First-principles data

compound & case & theory & remark & result \\
\hline
perovskite-phase SrTiO3 with Hf occupying 1 of the Ti sites in 4 formula units & (001)-oriented film, in-plane lattice parameters fixed to those of LaNiO3, space group P4 & HSE06 on r²SCAN+rVV10 geometries & not checked against measurements; for one orientation of the dopants & theoretical band-gap energy 3.8 eV \\
non-crystalline In–Ga–Zn oxide with [In]:[Ga]:[Zn] = 5:1:3 & Ga atom (neighbours O at 1.82, 1.83 and 1.89 Å; H at 1.72 Å; nearest metal Ga at 3.03 Å; 1.72 Å from the defect) at an O vacancy holding one H (charge +1; as H on metal; the missing O was bonded to 1 Ga and 2 Zn; nearest metals Ga at 1.9 Å, Zn at 2.0 Å, Zn at 2.3 Å, In at 3.0 Å and Ga at 3.4 Å) & r²SCAN ΔSCF & not checked against measurements; a learned potential made the glass; without the cell's charged background, about 0.2 eV higher per unit of positive charge & gallium 2p core-level binding energy minus its mean value in the film without defects 0.69 eV \\